Compound; Case; Theory; Remark; Result
pristine Ru(0001); "RuO4 adsorbed on a full inhibitor layer of butylamine (bound by BuNH2 → C4H10N* + ½ H2; 2.5 per nm²), less one molecule per cell,, slab cell with a surface area of 1.57 nm²"; r2SCAN+rVV10; "a better pose may have been missed; the adsorbed precursor has a lower state, perhaps behind a barrier"; "minimum O(molecule)–Ru(surface) distance 1.92 Å; height of the precursor Ru atom above the topmost heavy atom of the undisturbed layer -2.0 Å; adsorbate net charge from Bader analysis -1.91 e"
pristine NiAl (110) facet; N atom (bonded to 2 C and Si) of intact adsorbed SiH(NMe2)3, at a coverage of 1.08/nm²; r2SCAN ΔSCF on r2SCAN+rVV10 geometries; "its lab check passed, but had no case like this; at best metastable, as a reacted form is lower; the hole is probably overscreened in this small cell; a charge-transfer final state, so the main line may lie higher"; EB(N 1s) (EF = 0, calibrated to one experimental line) 400.19 eV
gaseous GeCl2(NH2)2; name: diaminodichlorogermane; CCSD(T)//ωB97X-D3(BJ); not checked against measurements; "IE_v 10.56 eV; adiabatic ionisation potential (AIP) 9.57 eV; adiabatic electron affinity Eea 0.83 eV; vertical detachment energy of the anion 2.76 eV"
clean C54-TiSi2(001) slab; "C atom (in C8H24N4Ta; bonded to 3 H and N; one of 7 alike) of reacted Ta(NMe2)5 (split into C8H24N4Ta (on Si and Ti) and C2H6N (on Ti)), at a coverage of 0.64/nm²"; r2SCAN ΔSCF on r2SCAN+rVV10 geometries; "its lab check passed, but had no case like this; the thin slab distorts; the surface is metastable, as it has a lower form; other products may be lower"; EB(C 1s) (EF = 0, calibrated to one experimental line) 285.58 eV
amorphous Ga2O3; "O atom (neighbours Ga at 1.84 Å (which has 5 O), Ga at 1.85 Å (3 O), Ga at 1.90 Å (5 O); 2.99 Å from the defect) at interstitial H (charge -1; as H on metal; nearest metals Ga at 1.5 Å, Ga at 2.7 Å, Ga at 2.9 Å, Ga at 3.1 Å and Ga at 3.4 Å)"; LAK ΔSCF on r2SCAN geometries; "not checked against measurements; a learned potential made the glass; usually not the lowest form at this charge; without the cell's charged background, about 0.2 eV higher per unit of positive charge"; O 1s core-level binding energy shift relative to the O average in the defect-free film -0.02 eV
CH3NH(a) → CH3N(a) + H(a) on the Si-terminated (111) face of NiSi2; -; optB88-vdW//rev-vdW-DF2; not checked against measurements; reaction energy with each species adsorbed separately 0.88 eV
pristine Pt(111); "reaction BuSH → C4H9S* + H* (by C-H scission; BuSH = butanethiol), surface cell area 1.07 nm², p = 10 Pa"; transition-state theory on r2SCAN+rVV10; "this method missed its lab check on sticking probabilities; assumes that the H is carried off; its electronic state is in doubt; with estimated vibrations"; "log₁₀ of the net reaction rate per surface site (s⁻¹) at 150 °C, side reactions ignored 3.3; log₁₀ of the net reaction rate per surface site (s⁻¹) at 250 °C, side reactions ignored 4.3; log₁₀ of the net reaction rate per surface site (s⁻¹) at 350 °C, side reactions ignored 4.3; log₁₀ of the net reaction rate per surface site (s⁻¹) at 450 °C, side reactions ignored 4.3"
dissociative (e,2e) ionization of gas-phase ZrCl(NH2) to NH2⁺ and neutral ZrCl; -; r2SCAN-D4//ωB97X-D3(BJ); "not checked against measurements; a ground state's spin is unsure"; thermochemical reaction threshold ΔE(0 K) 15.35 eV